Simulation summary

Crystal  Symmetry  Case  Method  Remark  Result
TiSi2  C2/c  Ta substituting for Ti, 1 in 10  r2SCAN  -  electronic DOS in a window of about ±0.4 eV centered on the Fermi energy 0.284 states/eV per atom
Cs$_{2}$NbSeCl$_{5}$  I4mm  S$_\text{Se}$, 1 in every 4 substituted  LDA  doubtful: it includes the strain energy of another functional's geometry  ΔE$_{sub}$ -0.5 eV
TaIr$_{5}$  Cmmm  -  LDA  -  computed energy gap 0.0 eV
Nb$_{3}$AlC  Cmcm  neutral Va$_\text{Nb}$ (15-fold site), calculated in a cell of 30 atoms  HISS  -  electronic DOS in a window of about ±0.4 eV centered on the Fermi energy 0.368 states/eV per atom